[transition-state theory on optB88-vdW//r²SCAN+rVV10] H-capped silicon (100)-(2×1) surface, one H on each atom of the dimers, reaction Si-H* + GeCl4 → Si-GeCl3* + HCl, at a gas pressure of 10 Pa, in a 1.18 nm² simulation cell (remark: r2SCAN+rVV10 missed its lab check on sticking probabilities; other bonds change too; with estimated vibrations): log10 of the net turnover frequency in s⁻¹ at 150 °C, neglecting competing reactions = -11.3, log10 of the net turnover frequency in s⁻¹ at 250 °C, neglecting competing reactions = -8.9, log10 of the net turnover frequency in s⁻¹ at 350 °C, neglecting competing reactions = -7.2, log10 of the net turnover frequency in s⁻¹ at 450 °C, neglecting competing reactions = -6.0
[PBE0-D3(BJ)//ωB97X-D3(BJ)] gaseous RuOI2, name: diiodooxoruthenium (remark: not checked against measurements; a ground state's spin is unsure; probably a little low, as the bonds to iodine come out too short): VEA = 2.81 eV
[r²SCAN+rVV10] vacuum-separated HfO₂ (011) slab containing 8 cation planes and constructed from the nonpolar orthorhombic structure (space group Pbcn), pristine surface, indexed using lattice parameters 4.9, 5.7 and 5.2 Å (remark: not checked against measurements): surface stress f along the 4.90 Å cell axis (f > 0 for tension) = -2.68 N/m, surface stress f⊥ (perpendicular to the 4.90 Å cell edge, positive for tension) = -0.92 N/m, absolute off-diagonal component of the surface stress tensor, with one axis along the 4.90 Å cell edge = 0.00 N/m
[PBEsol (partly with r²SCAN force constants) + T-matrix and Boltzmann transport] Ge, substitutional Mo impurity, neutral charge state, spin magnetic moment 2 μB (remark: the same calculation in r2SCAN missed its lab check; leaves out scattering by the defect's spin or reorientation; from a small supercell, whose images affect the defect strongly; the host's gap nearly or wholly closes in this functional): number density of defects degrading the 300 K lattice thermal conductivity by 10% = 9.9e+18 cm⁻³, number density of defects degrading the 300 K lattice thermal conductivity by 50% = 2.2e+20 cm⁻³
[DFT (LDA)] Mg and Ti co-doped wurtzite GaN (8.33% and 8.33% of cation sites, respectively), (0001) thin film under -2% biaxial strain, one quasirandom Ga₄₀Mg₄Ti₄N₄₈ supercell, monodomain state (remark: the same calculation in r2SCAN+rVV10 missed its lab check): d33,f along the film normal = 1.86 pm/V
[DFT-r2SCAN] amorphous InGaZnO4 of low density (5.24 g/cm³), Zn atom (bonded to 4 O; 3.54 Å from the defect) at interstitial H (charge +1; as a hydroxyl; nearest metals Ga at 2.3 Å, Zn at 2.6 Å, Zn at 2.8 Å, Ga at 3.3 Å and In at 3.5 Å) (remark: not checked against measurements; a learned potential made the glass; without the cell's charged background, about 0.2 eV higher per unit of positive charge; with the core hole its sign may differ): Zn 1s BE shift (initial state only) vs. mean Zn BE of the defect-free film = -0.19 eV, initial-state contribution to the Zn 1s binding energy shift, referenced to the same atom with no defect present = -0.11 eV
[a mean-field microkinetic model on rev-vdW-DF2 (worse than guessing on published processes)] thermal atomic layer deposition of RhAl from RhCl₃ followed by AlH(CH₃)₂ on the mixed Al/Rh-terminated RhAl(110) surface, doses: 10 Pa for 2 s then 100 Pa for 10 s, with 5 s purges (remark: this model missed its lab check; growth from the precursor alone may be false; saturation is unsure, as dense layers rebuild the surface; unlimited, CVD-like growth from an endless supply of gas, with solid C favoured; the co-reactant alone keeps depositing its own metal; growth may be false, as a reactant would probably just condense): net Al deposition per ALD cycle at 300 °C = 35 atoms/nm², net Rh deposition per ALD cycle at 300 °C = 39 atoms/nm²
[HSE06-D3(BJ)//r²SCAN+rVV10] H-covered Al0.25Ga0.75N(0001), reaction H* + H* → H2(g) (recombinative desorption) at two neighbouring top atoms (Ga-H and Ga-H), H on three top atoms in four, 1.04 nm² cell (remark: not checked against measurements; one random arrangement of the alloy): ΔE to the non-interacting products (reaction energy) = 2.56 eV, surface reaction energy excluding product desorption = 2.28 eV, energy cost of desorbing the gaseous product from the surface = 0.28 eV
[DFT-r2SCAN] VN (P-6m2, #187), vanadium-site W (remark: not checked against measurements): defect formation energy of dissolved W, chemical potentials fixed by bulk W and bulk V = 1.34 eV
[r²SCAN on r²SCAN+rVV10 geometries] pristine iridium (111) substrate, O atom (bonded to C, and to Ir of the surface) of intact adsorbed HCOOH, adsorbate coverage of 0.98 per nm²: Q_Bader of O (ground state) = -1.15 e, final-state Bader charge of O, including the core-hole charge = -0.72 e, Bader electrons gained by the adsorbate upon core-hole creation (overestimates the charge transfer) = 0.59
[HSE06//r²SCAN+rVV10] (111)-oriented bixbyite-phase In₂O₃ with HBr adsorbed on its previously bare surface at an areal density of 1.7 nm⁻², cell area 1.78 nm²: ΔV_vac relative to the unmodified surface, referenced to the bulk-like potential in the slab interior = 0.00 eV
[harmonic transition-state theory on r²SCAN+rVV10//rev-vdW-DF2] reaction Al(N(CH3)2)(Cp)* → Al(Cp)* + N(CH3)2* on Al-terminated θ-CuAl2(001) (remark: the same calculation in rev-vdW-DF2 missed its lab check on barriers): log10 of the rate constant of the forward reaction in s⁻¹ at 200 °C = 3.2, log10 of the rate constant of the forward reaction in s⁻¹ at 300 °C = 5.1, log10 of the rate constant of the forward reaction in s⁻¹ at 400 °C = 6.3, lg(k_rev/s⁻¹) at 300 °C, site-normalised, unit coverages = 7.2
[DFT-r2SCAN] Mg_In with added H near the a-Al₂O₃/a-In₃GaZn₂O₈ interface, a-In₃GaZn₂O₈ side of interface 1, d = 2.4 Å (remark: one site in one model; one charge is only metastable; the same calculation in HSE06 missed its lab check): (0/-2) charge transition level above the a-In₃GaZn₂O₈ VBM = 2.98 eV
[PBEsol on r²SCAN geometries] interstitial Na in amorphous WO₃, charge state +1, averaged over cells (remark: not checked against measurements; a learned potential made the glass): migration barrier over 10 Å from the lowest-energy site = 0.68 eV
[rev-vdW-DF2] SiI₂OCH₃ surface species on a TaSi₂(10-12) slab with silicon termination: shortest O–Si bond length between adsorbate and surface = 1.88 Å, shortest Si–Ta bond length between adsorbate and surface = 2.54 Å, minimum Si(ads)-Si(surf) bond distance = 2.79 Å, shortest I–Ta bond length between adsorbate and surface = 3.18 Å, C-H bond length of the adsorbed species = 1.10 Å, C-O bond length of the adsorbed species = 1.46 Å
[DFT-HSE06] B₄C (Cm, #8), Co interstitial (remark: a lower state may be missing; less sure for a partly filled d or f shell; the host's gap may be too narrow; this method missed its lab check): (+2/+1) CTL above the VBM = 0.60 eV, (+2/+1) CTL below the CBM = 3.20 eV, (+1/0) CTL above the VBM = 1.70 eV, (+1/0) CTL below the CBM = 2.09 eV, (0/-1) CTL above the VBM = 2.70 eV, (0/-1) CTL below the CBM = 1.10 eV